DFT results

When RbCuPd2S4 (rubidium copper palladium sulfide) (#12) is calculated with DFT (r2SCAN), the net spin moment is 0.00 μB per atom.

We ran DFT-PBE on Be7B11 (C222) and found that its net spin moment is 0.00 μB per atom.

We ran DFT-PBE on Ag8Te5Se3 (P1) and found that its net spin moment is 0.00 μB per atom.

We ran DFT (r2SCAN) on intermetallic PtAu (#156) and found that its net spin moment is 0.00 μB per atom.